| Crystal | Case | Method | Remark | log₁₀ of the uptake selectivity ratio, oxidized W over HfO$_2$, at 150 °C | log₁₀ of the uptake selectivity ratio, oxidized W over HfO$_2$, at 250 °C | log₁₀ of the uptake selectivity ratio, oxidized W over HfO$_2$, at 350 °C |
|---|---|---|---|---|---|---|
| amorphous WO$_3$ slab model of tungsten native oxide with 4.1 OH/nm² relative to an amorphous HfO$_2$ slab with 6.7 OH/nm² | initial uptake of tetrakis(dimethylamido)hafnium after the inhibitor bis(dimethylamino)dimethylsilane (100 Pa; a layer with a one-molecule gap in each cell wherever it stays), partial pressure of the precursor: 10 Pa | transition-state theory on rev-vdW-DF2//r2SCAN+rVV10 (no better than guessing on published processes) | this method missed its lab check on sticking probabilities; first steps on ideal surfaces, not a film's selectivity; one patch of a glass that a learned potential made; this approach missed its lab check on selectivity; uptake on HfO2 may be too high; uptake on oxidised W may be too low | -9.9 | -9.5 | -9.0 |